Simulation summary

Si2H7N3O2 (space group P-1, No. 2); mBJ; effective mass of electrons 4.47 m_e
Ca2PtO4 (space group Cmmm, No. 65), at p = 12 GPa; HSE06; effective mass of electrons 0.96 m_e
zinc telluride (space group P6_422, No. 181), at p = 6 GPa; TASK; effective mass of electrons 0.24 m_e; vs expt.: ZnTe (phase not stated) at ambient pressure: electron mass 0.124 m_e (1.5 K, polaron mass)
ordered Sr0.25Ca0.75TiO3 (space group Amm2, No. 38); PBEsol; effective mass of electrons 0.67 m_e
Mg2PbHg4S7 (space group R3m, No. 160); TASK; effective mass of electrons 0.20 m_e
ordered Sn0.5Ge0.5S0.5Te0.5 (space group Pm, No. 6), +3% uniaxial strain parallel to [010]; HSE06; effective mass of electrons 0.24 m_e
K5AgO2Se (space group P4/mmm, No. 123), +2% uniaxial strain parallel to [001]; HSE06; effective mass of electrons 0.56 m_e
CsSrBi (space group P4/nmm, No. 129); HSE06; effective mass of electrons 0.18 m_e